Computed values

Formula; Symmetry; System; Functional; Result
L12 TiPd3; -; (111)-oriented surface, 4.5 Å film; DFT-PBEsol; "mean nearest-neighbour distance 2.519 Å; height difference between the highest and lowest nuclei in the film 2.281 Å; smallest interatomic separation 2.519 Å"
Cs2SnBr2I4; Imm2; (110)-oriented surface, 13.7 Å film; DFT-PBE; "mean nearest-neighbour distance 3.051 Å; height difference between the highest and lowest nuclei in the film 10.32 Å; smallest interatomic separation 2.659 Å"
B19 TiPt; Pmma; (001)-oriented surface, 14.5 Å film; DFT-PBEsol; "mean nearest-neighbour distance 2.694 Å; height difference between the highest and lowest nuclei in the film 12.36 Å; smallest interatomic separation 2.662 Å"
Cu2Al3; Immm; (001)-oriented surface, 6.9 Å film; DFT-PBEsol; "mean nearest-neighbour distance 2.635 Å; height difference between the highest and lowest nuclei in the film 5.459 Å; smallest interatomic separation 2.626 Å"
ThPb; -; (11-20) surface slab, about 9 Å thick, with Sn for the outermost Pb; DFT-PBEsol; "mean nearest-neighbour distance 3.276 Å; separation of the outermost nuclei along the surface normal 6.582 Å; minimum distance d_min from a substitution site to any atom in the rest of the slab 3.291 Å"
wurtzite indium monophosphide; P6_3mc; (10-10)-oriented surface, 14.5 Å film; DFT-PBE; "mean nearest-neighbour distance 2.546 Å; height difference between the highest and lowest nuclei in the film 12.67 Å; smallest interatomic separation 2.471 Å"
SnGeSe4; P2/m; ultrathin sheet, 1 layer; PBE+D3(BJ); "mean nearest-neighbour distance 2.609 Å; separation of the outermost nuclei along the surface normal 3.149 Å; unit-cell parameter a 3.707 Å; b lattice parameter 6.433 Å"
Li2PdO2; Immm; (010)-oriented surface, 7.6 Å film; DFT-PBE; "mean nearest-neighbour distance 1.941 Å; height difference between the highest and lowest nuclei in the film 5.684 Å; smallest interatomic separation 1.895 Å"
CoCuAl; P3m1; (11-20)-oriented surface, 5.3 Å film; DFT-PBE; "mean nearest-neighbour distance 2.405 Å; height difference between the highest and lowest nuclei in the film 4.262 Å; smallest interatomic separation 2.348 Å"
SrCa3O4; R-3m; (11-20)-oriented surface, 8.6 Å film; DFT-PBEsol; "mean nearest-neighbour distance 2.307 Å; height difference between the highest and lowest nuclei in the film 7.097 Å; smallest interatomic separation 2.255 Å"
CaF2-type platinum dialuminide; -; (110)-oriented surface, 10.5 Å film; DFT-PBE; "mean nearest-neighbour distance 2.532 Å; height difference between the highest and lowest nuclei in the film 8.254 Å; smallest interatomic separation 2.515 Å"
In6P5As; Cm; (010) surface, 12.5 Å film; DFT-PBEsol; "mean nearest-neighbour distance 2.532 Å; height difference between the highest and lowest nuclei in the film 10.96 Å; smallest interatomic separation 2.509 Å"
B2 HfCo; Pm-3m; (110)-oriented surface, 8.9 Å film; DFT-PBE; "mean nearest-neighbour distance 2.594 Å; height difference between the highest and lowest nuclei in the film 6.668 Å; smallest interatomic separation 2.522 Å"
rock salt zirconium(III) nitride; -; (110)-oriented surface, 11.2 Å film; DFT-PBEsol; "mean nearest-neighbour distance 2.208 Å; height difference between the highest and lowest nuclei in the film 9.488 Å; smallest interatomic separation 2.153 Å"
Ta3Te4S2; -; sheet; DFT-PBEsol; "mean nearest-neighbour distance 2.590 Å; separation of the outermost nuclei along the surface normal 3.804 Å; unit-cell parameter a 6.048 Å; b lattice parameter 10.47 Å; mean separation ⟨d⟩ between sulfur and its 3 closest neighbors 2.442 Å; mean separation ⟨d⟩ between tellurium and its 3 closest neighbors 2.791 Å"
C54 titanium disilicide; -; (001)-oriented surface, 8.6 Å film; DFT-PBE; "mean nearest-neighbour distance 2.515 Å; height difference between the highest and lowest nuclei in the film 6.446 Å; smallest interatomic separation 2.487 Å"
AgCuAl3; P3m1; (11-20)-oriented surface, 8.4 Å film; DFT-r2SCAN; "mean nearest-neighbour distance 2.523 Å; height difference between the highest and lowest nuclei in the film 6.692 Å; smallest interatomic separation 2.443 Å"
hcp Zn; P63/mmc; (10-10) surface, 13.7 Å film; DFT-PBE; "mean nearest-neighbour distance 2.626 Å; height difference between the highest and lowest nuclei in the film 11.76 Å; smallest interatomic separation 2.626 Å"
Ni2GeSi; P21/m; (001) surface, 17.0 Å film; DFT-PBEsol; "mean nearest-neighbour distance 2.289 Å; height difference between the highest and lowest nuclei in the film 15.88 Å; smallest interatomic separation 2.251 Å"
HfSTe; P3m1; sheet, 4 layers; PBE+D3(BJ); "mean nearest-neighbour distance 2.652 Å; separation of the outermost nuclei along the surface normal 21.96 Å; average spacing between neighboring layers 6.241 Å"
GaAl2PAs2; P3m1; (11-20) surface, 5.9 Å film; DFT-PBEsol; "mean nearest-neighbour distance 2.393 Å; height difference between the highest and lowest nuclei in the film 4.504 Å; smallest interatomic separation 2.321 Å"
palladium monoselenide; P6_3/mmc; (11-20)-oriented surface, 3.9 Å film; DFT-PBE; "mean nearest-neighbour distance 2.508 Å; height difference between the highest and lowest nuclei in the film 2.360 Å; smallest interatomic separation 2.508 Å"
SnPbPt2S3Se5; -; ultrathin sheet; DFT-PBE; "mean nearest-neighbour distance 2.523 Å; separation of the outermost nuclei along the surface normal 3.384 Å; unit-cell parameter a 3.778 Å; b lattice parameter 13.05 Å; mean separation ⟨d⟩ between tin and its 6 closest neighbors 2.695 Å; mean separation ⟨d⟩ between lead and its 6 closest neighbors 2.772 Å"
MoAl12; Im-3; (001) surface, 3.8 Å film; DFT-PBE; "mean nearest-neighbour distance 2.687 Å; height difference between the highest and lowest nuclei in the film 2.751 Å; smallest interatomic separation 2.669 Å"